Computed values

PBE0-D3(BJ)//ωB97X-D3(BJ) gives the gas-phase ion-pair formation e⁻ + AcOMe → CH3OC(O)CH2⁺ (rearranged) + H⁻ + e⁻ (parent molecule: methyl acetate) (remark: not checked against measurements) a minimum energy thermochemically required for the reaction at 0 K of 11.91 eV.
B2GP-PLYP-D3(BJ)//ωB97X-D3(BJ) predicts that dissociative electron attachment to gas-phase InClI2 yielding InClI⁻ + I (remark: not checked against measurements) has a minimum energy thermochemically required for the reaction at 0 K of -0.70 eV.
B2GP-PLYP-D3(BJ)//ωB97X-D3(BJ) gives dissociative electron attachment to gas-phase ReO3Br yielding ReO3⁻ + Br (remark: not checked against measurements) a minimum energy thermochemically required for the reaction at 0 K of 0.45 eV.
r2SCAN-D4//ωB97X-D3(BJ) gives the ionizing electron–Te(SiH3)2 collision producing Te(SiH3) + SiH3⁺ + 2e in the gas phase (remark: not checked against measurements) a minimum energy thermochemically required for the reaction at 0 K of 10.89 eV.
B2GP-PLYP-D3(BJ)//ωB97X-D3(BJ) gives the electron-induced loss of a singly charged bromine cation from gas-phase ReBr3 leaving neutral ReBr2 and 2 free electrons (remark: not checked against measurements) a minimum energy thermochemically required for the reaction at 0 K of 14.52 eV.
B2GP-PLYP-D3(BJ)//ωB97X-D3(BJ) predicts that loss of neutral InH2 on electron ionization of gaseous InH2(NiPr2) to leave a rearranged NiPr2⁺ cation and 2 free electrons (remark: not checked against measurements) has a minimum energy thermochemically required for the reaction at 0 K of 7.83 eV.
B2GP-PLYP-D3(BJ)//ωB97X-D3(BJ) gives the reaction Fe(CO)(NO)2(g) + e⁻ → Fe(CO)(NO)⁺(g) + NO(g) + 2e⁻ (remark: not checked against measurements; a ground state's spin is unsure) a minimum energy thermochemically required for the reaction at 0 K of 8.92 eV.
r2SCAN-D4//ωB97X-D3(BJ) gives Cl-atom loss on electron ionization of gaseous Nb(SiH3)Cl4 (products: Nb(SiH3)Cl3⁺ + Cl + 2 e⁻) (remark: not checked against measurements) a minimum energy thermochemically required for the reaction at 0 K of 11.02 eV.
B2GP-PLYP-D3(BJ)//ωB97X-D3(BJ) gives the gas-phase dissociative electron attachment e⁻ + TeH(NMe2) → TeH⁻ + NMe2 (remark: not checked against measurements) a minimum energy thermochemically required for the reaction at 0 K of -0.27 eV.
CCSD(T)//ωB97X-D3(BJ) gives electron-impact ion-pair formation from gas-phase ReO2F giving ReOF⁺ and O⁻ (remark: not checked against measurements; some of this molecule's thresholds have a large triples correction) a minimum energy thermochemically required for the reaction at 0 K of 14.68 eV.
PBE0-D3(BJ)//ωB97X-D3(BJ) predicts that the gas-phase dissociative electron attachment e⁻ + BMe(OEt) → B(OEt)⁻ (as loosely held pieces) + CH3 (remark: not checked against measurements) has a minimum energy thermochemically required for the reaction at 0 K of 1.77 eV.
PBE0-D3(BJ)//ωB97X-D3(BJ) gives the gas-phase dissociative electron attachment e⁻ + SiCpF3 → SiCpF2⁻ (rearranged) + F (remark: not checked against measurements) a minimum energy thermochemically required for the reaction at 0 K of 4.57 eV.
r2SCAN-D4//ωB97X-D3(BJ) gives electron-impact ion-pair formation from gas-phase TaO2I giving TaO2⁺ and I⁻ (remark: not checked against measurements) a minimum energy thermochemically required for the reaction at 0 K of 8.93 eV.
r2SCAN-D4//ωB97X-D3(BJ) predicts that the gas-phase ion-pair formation e⁻ + AlCl(OEt) → AlCl⁻ + OEt⁺ (rearranged) + e⁻ (remark: not checked against measurements) has a minimum energy thermochemically required for the reaction at 0 K of 9.03 eV.
PBE0-D3(BJ)//ωB97X-D3(BJ) gives the gas-phase dissociative ionization e⁻ + SiMe2(NiPr2) → SiMe(NiPr2) + CH3⁺ + 2 e⁻ (remark: not checked against measurements) a minimum energy thermochemically required for the reaction at 0 K of 12.16 eV.
B2GP-PLYP-D3(BJ)//ωB97X-D3(BJ) gives the gas-phase dissociative electron attachment e⁻ + InMe2(CH2Ph) → InMe(CH2Ph)⁻ + CH3 (remark: not checked against measurements) a minimum energy thermochemically required for the reaction at 0 K of 0.94 eV.
B2GP-PLYP-D3(BJ)//ωB97X-D3(BJ) predicts that the gas-phase ion-pair formation e⁻ + Mo(NMe2)3 → Mo(NMe2)2⁺ + NMe2⁻ + e⁻ (remark: not checked against measurements) has a minimum energy thermochemically required for the reaction at 0 K of 8.47 eV.
r2SCAN-D4//ωB97X-D3(BJ) predicts that the gas-phase dissociative ionization e⁻ + TiCpF3 → TiCpF2 + F⁺ + 2 e⁻ (remark: not checked against measurements) has a minimum energy thermochemically required for the reaction at 0 K of 23.14 eV.
B2GP-PLYP-D3(BJ)//ωB97X-D3(BJ) predicts that the gas-phase ion-pair formation e⁻ + GeHF2 → GeF2⁺ + H⁻ + e⁻ (remark: not checked against measurements) has a minimum energy thermochemically required for the reaction at 0 K of 11.96 eV.
r2SCAN-D4//ωB97X-D3(BJ) predicts that the gas-phase ion-pair formation e⁻ + SnOI2 → SnOI⁺ (rearranged) + I⁻ + e⁻ (remark: not checked against measurements) has a minimum energy thermochemically required for the reaction at 0 K of 6.62 eV.
CCSD(T)//ωB97X-D3(BJ) predicts that electron-impact ion-pair formation from gas-phase RuHF giving RuF⁺ and H⁻ (remark: not checked against measurements; a ground state's spin is unsure) has a minimum energy thermochemically required for the reaction at 0 K of 10.28 eV.
r2SCAN-D4//ωB97X-D3(BJ) gives the gas-phase dissociative ionization e⁻ + GeH2(NMe2) → GeH2⁺ (as loosely held pieces) + NMe2 + 2 e⁻ (remark: not checked against measurements) a minimum energy thermochemically required for the reaction at 0 K of 11.06 eV.
r2SCAN-D4//ωB97X-D3(BJ) predicts that the gas-phase dissociative electron attachment e⁻ + SiH3(OEt) → SiH3 + OEt⁻ (remark: not checked against measurements) has a minimum energy thermochemically required for the reaction at 0 K of 2.83 eV.
B2GP-PLYP-D3(BJ)//ωB97X-D3(BJ) predicts that dissociative ionization of gaseous CF3CH=CF2 to CF2CHCF2⁺ + F + 2e⁻ by electron impact (parent molecule: 1,1,3,3,3-pentafluoropropene) (remark: this method's mean absolute error is over its lab check's limit) has a minimum energy thermochemically required for the reaction at 0 K of 12.33 eV.
PBE0-D3(BJ)//ωB97X-D3(BJ) predicts that H⁻ production by DEA to gas-phase S(O)H2 with S(O)H as the neutral fragment (remark: not checked against measurements) has a minimum energy thermochemically required for the reaction at 0 K of 1.71 eV.
r2SCAN-D4//ωB97X-D3(BJ) predicts that Br⁻ production by DEA to gas-phase SeHBr with SeH as the neutral fragment (remark: not checked against measurements) has a minimum energy thermochemically required for the reaction at 0 K of -1.18 eV.
B2GP-PLYP-D3(BJ)//ωB97X-D3(BJ) gives the gas-phase dissociative ionization e⁻ + Co(CO)2(NO)(CNMe) → Co(CO)2(NO) + CNMe⁺ + 2 e⁻ (CNMe: methyl isocyanide) (remark: not checked against measurements) a minimum energy thermochemically required for the reaction at 0 K of 13.08 eV.
r2SCAN-D4//ωB97X-D3(BJ) gives the gas-phase dissociative ionization e⁻ + SiH2(SMe) → SiH(SMe) + H⁺ + 2 e⁻ (remark: not checked against measurements) a minimum energy thermochemically required for the reaction at 0 K of 16.01 eV.
B2GP-PLYP-D3(BJ)//ωB97X-D3(BJ) predicts that the gas-phase ion-pair formation e⁻ + TaCl3(NEtMe) → TaCl3⁻ + NEtMe⁺ (rearranged) + e⁻ (remark: not checked against measurements; a ground state's spin is unsure) has a minimum energy thermochemically required for the reaction at 0 K of 7.93 eV.
r2SCAN-D4//ωB97X-D3(BJ) predicts that the gas-phase dissociative electron attachment e⁻ + RhI(CO)2 → Rh(CO)2 + I⁻ (remark: not checked against measurements) has a minimum energy thermochemically required for the reaction at 0 K of -0.25 eV.
PBE0-D3(BJ)//ωB97X-D3(BJ) gives the ionizing electron–BH2(NCO) collision producing BH2 + NCO⁺ + 2e in the gas phase (remark: not checked against measurements) a minimum energy thermochemically required for the reaction at 0 K of 17.60 eV.
ωB97M-V//ωB97X-D3(BJ) predicts that the gas-phase dissociative electron attachment e⁻ + RuMeF2 → RuF2 + CH3⁻ (remark: not checked against measurements) has a minimum energy thermochemically required for the reaction at 0 K of 1.92 eV.